Simulation summary

amorphous In-Ga-Zn-O (In:Ga:Zn = 1:1:4), Ga atom (bonded to 4 O; 3.23 Å from the defect) at an O vacancy holding one H (charge -1; as H on metal; the missing O was bonded to 1 In, 1 Ga and 2 Zn; nearest metals Zn at 1.6 Å, In at 1.6 Å, Zn at 2.1 Å, Zn at 2.4 Å and Ga at 2.9 Å) by DFT-r2SCAN (remark: such values missed their lab check; a learned potential made the glass; it may ionize in a larger cell; metals trap two of the electrons, and in HSE06 such forms are almost never as stable as charge +1) => C_Q(⁷¹Ga) -7.7 MHz, electric field gradient asymmetry parameter 0.53
clean GaN(0001)-2×2 with Ga adatoms, reaction GaCl3(g) → GaCl2* + Cl* (dissociative adsorption; GaCl2 goes to the Ga adatom and Cl to the Ga rest atom) at an adatom and the nearest rest atom (bare Ga and bare Ga), 1.05 nm² cell by transition-state theory on HSE06-D3(BJ)//r²SCAN+rVV10 (remark: r2SCAN+rVV10 missed its lab check on barriers; the saddle may be that of another motion) => log k (base 10, s⁻¹) referenced to the adsorbed state, T = 700 °C 9.9, log k (base 10, s⁻¹) referenced to the adsorbed state, T = 900 °C 10.4, log k (base 10, s⁻¹) referenced to the adsorbed state, T = 1100 °C 10.7